Calculated properties

sapphire (Al2O3), Ir_Al, charge +2, spin 1, about C1 symmetry, nucleus: O with 3 Al at 1.93 to 2.11 Å and 1 Ir at 1.94 Å, 1.94 Å from the atom with the most spin; PBEsol on HSE06 geometries; isotropic ¹⁷O hyperfine coupling a -1.81 MHz; axial ¹⁷O hyperfine coupling b (A∥ = a + 2b) 4.74 MHz; quadrupole coupling eQVzz/h of ¹⁷O -3.68 MHz; net spin on the atom (in its Voronoi cell) 0.114 electrons
rutile SnO2, Pd_Sn, charge -1, spin 1/2, about C2h symmetry, nucleus: O with 2 Sn at 1.99 to 2.00 Å and 1 Pd at 2.19 Å, 2.19 Å from the atom with the most spin, mean of 2 alike; r²SCAN on HSE06 geometries (remark: in a test radical the isotropic part was over 25% off the all-electron value); isotropic ¹⁷O hyperfine coupling a -98.9 MHz; axial ¹⁷O hyperfine coupling b (A∥ = a + 2b) -20.3 MHz
monoclinic HfO2 (No. 14), nearest-neighbor C_O–Nb_Hf pair, charge 0, spin 1/2, on the O site with 4 Hf at a mean 2.20 Å, about C1 symmetry, nucleus: O with 3 Hf at 2.12 to 2.26 Å and 1 Nb at 2.30 Å, 2.61 Å from the atom with the most spin; PBEsol on HSE06 geometries (remark: this charge is never the stable one); isotropic ¹⁷O hyperfine coupling a -14.2 MHz; axial ¹⁷O hyperfine coupling b (A∥ = a + 2b) -5.38 MHz; quadrupole coupling eQVzz/h of ¹⁷O -1.47 MHz; net spin on the atom (in its Voronoi cell) 0.035 electrons
monoclinic ZrO2 (P21/c), Tc on Zr's site, charge -3, spin 1, about C1 symmetry, nucleus: O with 3 Zr at 2.06 to 2.14 Å, 3.06 Å from the atom with the most spin; DD-PBE0 on HSE06 geometries (remark: this charge is never the stable one; the ground state is unsure); isotropic ¹⁷O hyperfine coupling a -2.54 MHz; axial ¹⁷O hyperfine coupling b (A∥ = a + 2b) -0.66 MHz; quadrupole coupling eQVzz/h of ¹⁷O 1.15 MHz; net spin on the atom (in its Voronoi cell) 0.011 electrons
MgO, Mg-site vanadium, charge +2, spin 1/2, about D4h symmetry, nucleus: O with 1 V at 1.90 Å and 5 Mg at 2.16 to 2.37 Å, 1.9 Å from the atom with the most spin, mean of 2 alike; DD-PBE0 on HSE06 geometries; isotropic ¹⁷O hyperfine coupling a 3.24 MHz; axial ¹⁷O hyperfine coupling b (A∥ = a + 2b) -0.02 MHz; quadrupole coupling eQVzz/h of ¹⁷O -1.35 MHz; net spin on the atom (in its Voronoi cell) -0.023 electrons
HfZrO4 (No. 7), Ag_Hf, polar orthorhombic phase, Hf and Zr in alternate (001) planes, charge -2, spin 1/2, about C1 symmetry, nucleus: O with 2 Zr at 2.11 to 2.29 Å and 2 Hf at 2.15 to 2.24 Å, 4.5 Å from the atom with the most spin; HSE06; isotropic ¹⁷O hyperfine coupling a -3.70 MHz; axial ¹⁷O hyperfine coupling b (A∥ = a + 2b) -1.84 MHz; quadrupole coupling eQVzz/h of ¹⁷O -1.53 MHz; field-gradient asymmetry η 0.27; net spin on the atom (in its Voronoi cell) 0.010 electrons; net p spin on the atom (in its PAW sphere) 0.009 electrons
hafnon (HfSiO4), nearest-neighbor Ti_Hf–Va_O pair, charge -2, spin 1, about Cs symmetry, nucleus: O with 1 Si at 1.61 Å, 1 Hf at 2.17 Å and 1 Ti at 2.21 Å, 2.21 Å from the atom with the most spin, mean of 2 alike; HSE06; isotropic ¹⁷O hyperfine coupling a 2.31 MHz; axial ¹⁷O hyperfine coupling b (A∥ = a + 2b) -0.58 MHz; quadrupole coupling eQVzz/h of ¹⁷O -2.90 MHz; field-gradient asymmetry η 0.84; net spin on the atom (in its Voronoi cell) 0.024 electrons; net s spin on the atom (in its PAW sphere) -0.001 electrons
β-Ga2O3 (C2/m), Li on Ga's site next to a vacancy of O, charge -1, spin 1/2, on the O site with 3 Ga at a mean 1.91 Å and the Ga site with 6 O at a mean 2.00 Å, about C1 symmetry, nucleus: O with 3 Ga at 1.84 to 1.95 Å, 3.53 Å from the atom with the most spin; HSE06 (remark: this charge is never the stable one); isotropic ¹⁷O hyperfine coupling a -13.2 MHz; axial ¹⁷O hyperfine coupling b (A∥ = a + 2b) -2.33 MHz; quadrupole coupling eQVzz/h of ¹⁷O 5.82 MHz; field-gradient asymmetry η 0.34; net spin on the atom (in its Voronoi cell) 0.018 electrons; net s spin on the atom (in its PAW sphere) 0.002 electrons
rutile GeO2, Tc_Ge, charge +2, spin 1/2, about D2h symmetry, nucleus: O with 1 Tc at 1.88 Å and 2 Ge at 1.92 to 1.99 Å, 1.88 Å from the atom with the most spin, mean of 4 alike; PBEsol on HSE06 geometries; isotropic ¹⁷O hyperfine coupling a -0.10 MHz; axial ¹⁷O hyperfine coupling b (A∥ = a + 2b) -5.68 MHz; quadrupole coupling eQVzz/h of ¹⁷O 2.58 MHz; net spin on the atom (in its Voronoi cell) 0.032 electrons
InGaZnO4 (No. 10), nearest-neighbor N_O–W_In pair, Ga and Zn ordered in rows, charge +1, spin 1/2, on the In site with 6 O at a mean 2.19 Å and the O site with 1 Ga and 3 In at a mean 2.15 Å, about Cs symmetry, nucleus: O with 1 W at 2.02 Å, 1 Zn at 2.04 Å and 2 In at 2.22 to 2.23 Å, 2.02 Å from the atom with the most spin, mean of 2 alike; DD-PBE0 on HSE06 geometries (remark: sensitive to the k-mesh); isotropic ¹⁷O hyperfine coupling a -2.80 MHz; axial ¹⁷O hyperfine coupling b (A∥ = a + 2b) -4.24 MHz; net spin on the atom (in its Voronoi cell) 0.039 electrons
C-type Y2O3, nearest-neighbor Ge_Y–Zr_Y pair, charge +1, spin 1/2, on the Y site with 6 O at a mean 2.28 Å and the Y site with 6 O at a mean 2.28 Å, about C1 symmetry, nucleus: O with 1 Zr at 2.00 Å and 2 Y at 2.21 to 2.30 Å, 3.04 Å from the atom with the most spin; DD-PBE0 on HSE06 geometries (remark: this charge is never the stable one); isotropic ¹⁷O hyperfine coupling a -30.1 MHz; axial ¹⁷O hyperfine coupling b (A∥ = a + 2b) -5.90 MHz; net spin on the atom (in its Voronoi cell) 0.054 electrons
tetragonal SrTiO3 (No. 140), Au_Ti, charge 0, spin 1/2, about C1 symmetry, nucleus: O with 1 Ti at 1.87 Å, 1 Au at 2.14 Å and 3 Sr at 2.54 to 2.89 Å, 2.14 Å from the atom with the most spin; r²SCAN on HSE06 geometries (remark: this charge is never the stable one; some of the distortion may be the host's own; in a test radical the isotropic part was over 25% off the all-electron value); isotropic ¹⁷O hyperfine coupling a -118 MHz; axial ¹⁷O hyperfine coupling b (A∥ = a + 2b) -31.9 MHz
ZrSiO4 (No. 141), nearest-neighbor La_Zr–Va_O pair, charge 0, spin 1/2, about Cs symmetry, nucleus: O with 1 Si at 1.61 Å and 2 Zr at 2.22 to 2.26 Å, 1.61 Å from the atom with the most spin; PBEsol on HSE06 geometries (remark: this charge is never the stable one); isotropic ¹⁷O hyperfine coupling a -48.7 MHz; axial ¹⁷O hyperfine coupling b (A∥ = a + 2b) -13.6 MHz; quadrupole coupling eQVzz/h of ¹⁷O 3.21 MHz; net spin on the atom (in its Voronoi cell) 0.088 electrons